Simulation summary

| Compound | Space group | System | Theory | Average volume per atom [Å³/atom] |
|---|---|---|---|---|
| rhombohedral Hg7Se2Te5 | No. 160 | - | PET-OMat-S (machine-learned potential) | 35.2 |
| monoclinic Nb2CoAlS2 | No. 6 | under uniaxial strain of -1.5% in the [100] direction | PBE | 15.2 |
| trigonal K2PdC2 | No. 164 | - | PBE | 24.4 |
| monoclinic CsCrP2Se7 | No. 5 | under uniaxial strain of +1% in the [100] direction | MACE-MPA-0 (machine-learned potential) | 31.4 |
| cubic Pb3SnO | No. 221 | - | r2SCAN | 25.7 |
| trigonal NbWCO | No. 156 | - | PBEsol | 12.5 |
| Sc3Ta3Al2N2 | Amm2 | - | MACE-MPA-0 (machine-learned potential) | 15.8 |
| hexagonal GdZrCo12P7 | No. 174 | - | PBE+U | 11.8 |